We ran r2SCAN on beta-Sn (I41/amd) (+1.6% biaxial strain in the (100) plane) and found that its min. optical phonon freq. at Γ (imag. as negative) is 47.44 cm-1.